Simulation summary

compound & case & functional & remark & result \\
\hline
HfO$_2$:Ti (Pca2₁, Ti on 9.38% of cation sites) & stress-free, one quasi-random Hf29Ti3O64 cell, uniform polarization reversal with oxygen crossing the cation planes, through Pbcm & HSE06 on r²SCAN+rVV10 geometries & - & calculated E$_g$ (at the transition state) 4.7 eV \\
polar Pca2₁ phase of ZrO$_2$ with 12.5 cat.% Y and 6.25 cat.% Mo & stress-free, one quasi-random Zr26Y4Mo2O64 cell, uniform polarization reversal with the polar and spacer layers swapping roles & HSE06 on r²SCAN+rVV10 geometries & - & calculated E$_g$ (at the transition state) 3.2 eV \\
ZrO$_2$:Si (6.25 cat%) in the monoclinic P21/c phase & clamped to the polar phase's (111) plane at +3% biaxial strain, in its own lowest orientation, one quasi-random Zr30Si2O64 cell & HSE06 on r²SCAN+rVV10 geometries & not checked against measurements & calculated E$_g$ (counting any defect levels) 5.2 eV \\
Ga-doped rocksalt Al$_{0.83}$Sc$_{0.17}$N with 8.33% of the cation sites substituted & stress-free, one quasi-random Al36Sc8Ga4N48 cell & HSE06 on r²SCAN+rVV10 geometries & this method missed its lab check & calculated E$_g$ (counting any defect levels) 3.5 eV \\
wurtzite GaN with Mg on 12.5% of the cation sites and Si on 12.5% of the cation sites & stress-free, one quasi-random Ga36Mg6Si6N48 cell & LDA & the same calculation in HSE06 missed its lab check & calculated E$_g$ (counting any defect levels) 1.8 eV \\
Mg and Ta co-doped wurtzite AlN (25% and 12.5% of cation sites, respectively) & (0001) film at +3% biaxial strain, one quasi-random Al30Mg12Ta6N48 cell, lowest unconstrained path found for polarization reversal in 48 formula units & HSE06 on r²SCAN+rVV10 geometries & - & calculated E$_g$ (at the transition state) 3.0 eV \\
polar Pca2₁ phase of ZrO$_2$ with 12.5 cat.% Sc and F on 6.25% of anion sites & stress-free, one quasi-random Zr28Sc4O60F4 cell, lowest unconstrained path found for polarization reversal in 32 formula units & HSE06 on r²SCAN+rVV10 geometries & - & calculated E$_g$ (at the transition state) 5.5 eV \\
SrTiO$_3$ in the perovskite structure with 1 Nb and 1 N substituting for Ti and O, respectively, per 8 f.u. & lowest arrangement found, stress-free, space group P1 & DD-PBE0 on r²SCAN+rVV10 geometries & not checked against measurements & calculated E$_g$ 3.1 eV \\